Computed values

fcc Ca (space group Fm-3m, cubic), +3% shear strain between [001] and [110] by DFT (r2SCAN) => mean free path of electrons at 300 K 24.57 nm
rock-salt HfN by DFT-PBEsol => mean free path of electrons at 300 K 6.034 nm